DFT results

We ran HSE06 on the hafnium zirconium titanium nitride HfZr₂Ti₅N₈ in R3m and found that its energy of formation is -1.78 eV per atom.